formula & symmetry & functional & Br-site bond length averaged over the 3 nearest neighbours [Å] \\
\hline
Te4Sb3AsBr4 & Cm & rVV10 & 3.092 \\
BrCoF & P21/m & r2SCAN+rVV10 & 2.544 \\